{"formula": "InLiSiO₄", "sg": "Pnma", "case": "CB electrons", "xc": "HSE06 + spin-orbit coupling", "Seebeck coefficient α for a doping density of 1e+18/cm³ at 300 K [μV/K]": -380, "Seebeck coefficient α for a doping density of 1e+19/cm³ at 300 K [μV/K]": -192, "Seebeck coefficient α for a doping density of 1e+20/cm³ at 300 K [μV/K]": -58}
{"formula": "Ca3AsN", "sg": "Pm-3m", "case": "holes", "xc": "HSE06 + spin-orbit coupling", "Seebeck coefficient α for a doping density of 1e+18/cm³ at 300 K [μV/K]": 401, "Seebeck coefficient α for a doping density of 1e+19/cm³ at 300 K [μV/K]": 212, "Seebeck coefficient α for a doping density of 1e+20/cm³ at 300 K [μV/K]": 78, "Seebeck coefficient α for a doping density of 1e+21/cm³ at 300 K [μV/K]": 28}